{"formula": "interstitial O2 in amorphous In-Zn-O (In:Zn = 2:1)", "case": "vs. gas-phase O2, Fermi level set to the CB edge", "xc": "HISS", "remark": "a learned potential made the glass; not checked against measurements, and a related check on crystals missed; without dispersion", "σ(E_f) across void-adjacent sites for q = 0 [eV]": 0.46, "σ(E_f) across void-adjacent sites for q = -1 [eV]": 0.41, "σ(E_f) across void-adjacent sites for q = -2 [eV]": 0.45}
{"formula": "gas-phase protolysis Rh(Me-amd)(CO)2 + CH3OH → Rh(CH3O)(CO)2 + HMe-amd", "case": "HMe-amd: N,N'-dimethylacetamidine, Me-amd: N,N'-dimethylacetamidinate", "xc": "r²SCAN-D4//ωB97X-D3(BJ)", "remark": "the same calculation in ωB97M-V missed its lab check on transition metals' reaction enthalpies", "ΔH of reaction at 298 K [kJ mol⁻¹]": 115.9}
{"formula": "diamond (carbon)", "case": "Pt_C defect", "xc": "G₀W₀@r²SCAN + r²SCAN relaxation energies", "remark": "spin-orbit coupling matters here, and is left out; less sure for a partly filled d or f shell; an unsure finite-size correction; the host's gap may be too narrow; not converged with the cell's size; not checked against measurements", "trap level E_t − E_v (+2/+1) [eV]": 1.45}
{"formula": "α-cristobalite SiO2(101) at a single-silanol coverage of 4.9 groups/nm²", "case": "etch step (*O)SiF3 + HCl(g) → *OH + SiClF3(g) (HCl breaking the last Si-O back bond), lateral cell size: 1.63 nm²", "xc": "HSE06-D3(BJ)//r²SCAN+rVV10 with a CCSD(T) cluster correction", "remark": "r2SCAN+rVV10 missed its lab check on barriers", "activation barrier relative to the adsorbed reactants [eV]": 1.42, "ΔE‡ measured from the separated reactants [eV]": 1.02, "reverse barrier from the adsorbed products [eV]": 0.71}
{"formula": "Ir(EtCp)(chd) adsorbed on Ir(111)", "case": "chd: 1,3-cyclohexadiene", "xc": "r²SCAN+rVV10//rev-vdW-DF2", "remark": "the same calculation in rev-vdW-DF2 missed its lab check", "surface binding energy of the adsorbate, E_b (negative if bound) [eV]": -1.71, "energy of formation from Ir(s), CH4(g) and H2(g) [eV]": 14.18}
{"formula": "gas-phase dissociative ionization e⁻ + Et2S2 → CH3CHSSCH2CH3 + H⁺ + 2 e⁻", "case": "parent molecule: diethyl disulfide", "xc": "B2GP-PLYP-D3(BJ)//ωB97X-D3(BJ)", "remark": "not checked against measurements", "reaction threshold energy from thermochemistry at 0 K [eV]": 17.48}
{"formula": "single CO molecule on a free-standing h-BN monolayer with a pore formed by removing one six-membered ring and passivating each of the 6 edge atoms with one H", "case": "in its physisorption well on the way out", "xc": "r²SCAN+rVV10", "theoretical electronic bandgap at the Gamma point (periodic sheet, 72 atoms) [eV]": 4.07}
{"formula": "1T-hafnium disulphide", "case": "Ga_Hf defect, each chemical potential set to the energy per atom of the pure element", "xc": "rev-vdW-DF2 with HSE06 band edges", "remark": "not checked against measurements", "formation energy ΔE_f with the Fermi level at the center of the bandgap [eV]": 4.07, "q minimizing the formation energy E_f(q) at E_F = E_g/2 above the VBM [e]": -1}
{"formula": "NbN (niobium mononitride)", "sg": "Fm-3m", "case": "under (111)[11-2] shear, all other stress components relaxed", "xc": "RPBE", "remark": "not checked against measurements; in r2SCAN the structure is unstable, or nearly so, even before it's strained; earlier instabilities weren't tested", "engineering shear strain γ at the ideal shear strength [%]": 10.5}
{"formula": "Al2SiO5 glass", "case": "reaction Al-O + H2O → Al-OH + H-O of one molecule with one Al-O bond, at one representative 1.87 Å Al–O bond, attacked Al coordinated by 5 O, leaving O by 4 Al at 84°, 123° and 138° to that bond", "xc": "rev-vdW-DF2 on r²SCAN+rVV10 geometries", "remark": "not checked against measurements; a learned potential made the glass; other bonds change too; the search is unsure in glasses with a metal", "pre-reactive complex energy relative to the separated reactants (free molecule and empty glass) [eV]": -0.26}
{"formula": "amorphous In-Ga-Zn oxide (In:Ga:Zn = 3:1:2)", "case": "O atom (bonded to 2 In and 1 Ga at 1.80 to 2.24 Å), defect-free, quenched sample 3", "xc": "r²SCAN with semicore states", "remark": "such values missed their lab check; a learned potential made the glass", "oxygen-17 quadrupolar coupling C_Q [MHz]": 4.95}
{"formula": "antiferrodistortive STO", "case": "V_O-V_Ti pair, charge -1, spin 1/2, on the O site with 4 Sr and 2 Ti at a mean 2.49 Å, about C1 symmetry, nucleus: Sr with 11 O at 2.49 to 2.92 Å, 2.49 Å from the atom with the most spin", "xc": "r²SCAN on HSE06 geometries", "remark": "this charge is never the stable one; some of the distortion may be the host's own", "⁸⁷Sr quadrupole coupling e²Qq/h [MHz]": -27.1, "N↑ − N↓ in the atom's Voronoi cell [electrons]": -0.004}